BEEF-vdW predicts that orthorhombic AgCu5 [Cmmm] (remark: doubtful: it includes the strain energy of another functional's geometry) has a formation energy of 0.1 eV/atom.
HSE06 predicts that the (11-20) surface of K3LaBr6 [R-3] (12.4 Å film) has an ionization energy of 6.9 eV.
PBEsol gives orthorhombic GeSi3C3Sn(010) [Amm2] (17.2 Å film) (remark: doubtful) a density of states within about 0.2 eV of the Fermi level of 0.226 states/eV per atom.
MS2 predicts that monoclinic AsSeCl [P21/m] has a computed smallest direct gap of 1.137 eV.